We ran DFT-r2SCAN on SrAg₂Ga₂ (#139) and found that its electronic density of states near the Fermi level (within about 0.2 eV) is 0.443 states/eV per atom.

We ran DFT-PBEsol on ZrCuSn (P63mc) and found that its electronic density of states near the Fermi level (within about 0.2 eV) is 0.384 states/eV per atom.